First-principles data

When ordered Cd0.5Zn0.5S [P6_3mc] (+2% equibiaxial strain in (10-10)) is calculated with DFT (LDA), the V/N is 22 Å³/atom.

When ordered Hf0.75Ti0.25O2 [P-4m2] (P = 4 GPa) is calculated with DFT (PBE), the relative change in volume ΔV/V_0 is -2.275 %.